{"formula": "CaLaCu", "sg": "I4mm", "xc": "r²SCAN+rVV10", "DOS(EF) [per eV per atom]": 0.98}
{"formula": "ordered Zr0.8Ti0.2Fe", "sg": "P4/mmm", "xc": "r²SCAN", "DOS(EF) [per eV per atom]": 0.87}
{"formula": "Cr-Pt compound Cr3Pt5", "sg": "Cmmm", "xc": "r²SCAN", "DOS(EF) [per eV per atom]": 0.85}
{"formula": "magnesium cobalt antimonide (MgCoSb)", "sg": "P4/nmm", "xc": "r²SCAN", "DOS(EF) [per eV per atom]": 0.44}
{"formula": "La3InC", "sg": "Pm-3m", "xc": "r²SCAN", "DOS(EF) [per eV per atom]": 0.55}
{"formula": "Ni-Rh-Pt compound NiRhPt6", "sg": "P4/mmm", "xc": "r²SCAN", "DOS(EF) [per eV per atom]": 1.09}
{"formula": "AuInSn2", "sg": "Cmcm", "xc": "r²SCAN", "DOS(EF) [per eV per atom]": 0.40}
{"formula": "ordered Mg0.2Zn0.8Rh", "sg": "P4/mmm", "xc": "r²SCAN", "DOS(EF) [per eV per atom]": 0.49}
{"formula": "α-tantalum hemicarbide", "xc": "r²SCAN", "DOS(EF) [per eV per atom]": 0.21}
{"formula": "CrFe2Rh3", "sg": "Cmmm", "xc": "r²SCAN", "DOS(EF) [per eV per atom]": 0.74}
{"formula": "In3Ga3Sn8", "sg": "Immm", "xc": "r²SCAN", "DOS(EF) [per eV per atom]": 0.49}
{"formula": "As1 Nb3 Se3", "sg": "P63/m", "xc": "r²SCAN", "DOS(EF) [per eV per atom]": 0.53}
{"formula": "Y-Mg-Rh-Zn compound Y3Mg3Rh2Zn", "sg": "P-62m", "xc": "r²SCAN", "DOS(EF) [per eV per atom]": 0.60}
{"formula": "Ca-Mg-Zr compound CaMg6Zr", "sg": "P4/mmm", "xc": "r²SCAN", "DOS(EF) [per eV per atom]": 0.47}
{"formula": "Ta-W-Mo compound Ta8WMo2", "sg": "C2/m", "xc": "r²SCAN", "DOS(EF) [per eV per atom]": 0.82}
{"formula": "LaPd4CuZn2", "sg": "R-3m", "xc": "r²SCAN", "DOS(EF) [per eV per atom]": 0.43}